compound & symmetry & system & theory & result \\
\hline
Co2Ni3Pd3 & P2/m & +2% uniaxial strain along [010] & DFT (PBEsol) & length of lattice vector a 4.362 Å; b lattice parameter 2.665 Å; lattice parameter c 8.591 Å; density ρ 10.46 g/cm3; mean NN distance 2.512 Å; shortest Ni–neighbor distance in the first coordination shell 2.478 Å \\
davemaoite (monocalcium silicate) & Pm-3m & -1.5% uniaxial strain along [001] & WC & harmonic average of the effective mass of holes over crystal directions 0.868 m_e; ΔE vs. the undeformed cell 1.866 meV atom⁻¹; σ (uniaxial, tension positive) -4.509 GPa \\
ordered LiSrAs0.75P0.25 & Pm & at 1 GPa & mBJ & electron band mass 0.51 m_e \\
ordered GeTe0.75Se0.25 & Pm-3m & - & DFT (PBEsol) & calculated band-gap energy 0.0 eV \\
SnSiO4 & Cmmm & - & DFT (PBEsol) & GH 128.7 GPa; VRH-averaged elastic modulus E 327.9 GPa; Hill-averaged Poisson ratio 0.274; longitudinal wave velocity of the polycrystalline aggregate 8.386 km s⁻¹; S-wave velocity of the polycrystalline material 4.680 km s⁻¹ \\
BaCaAsH & P63mc & - & DFT (r2SCAN) & GH 16.30 GPa; VRH-averaged elastic modulus E 41.89 GPa; elastic tensor component C11 62.06 GPa; elastic tensor component C12 26.62 GPa; elastic tensor component C13 26.03 GPa \\
IrCo2 & Fd-3m & - & BEEF-vdW & net magnetization 1.5 μ_B/atom \\
CaPd4O8 & R-3m & +3% biaxial strain in the (0001) plane, other dimensions held & DFT (r2SCAN) & calculated band-gap energy 0.0 eV \\
Ba4SbAsBr2 & I-4m2 & on the lattice of Sr4SbAsBr2 & DFT (PBEsol) & elastic tensor component C44 6.41 GPa; Hill-averaged Poisson ratio 0.330 \\
TiTa3C3Si & R3m & - & MACE-MPA-0 (machine-learned potential) & lowest Γ-point phonon frequency excluding acoustic modes (imaginary reported as negative) 49.66 cm-1 \\
RhPdAs & P4/nmm & +1.6% uniaxial strain along [100], other dimensions held & vdW-DF-cx & calculated band-gap energy 0.0 eV \\
Ta2WGe2 & P4/mbm & - & DFT (r2SCAN) & V/N 16 Å³ per atom \\